First-principles data

NbAg in P4/mmm | WC | density of states within about 0.2 eV of the Fermi level 0.988 states/eV per atom | mean Fermi velocity 5.112 10⁵ m/s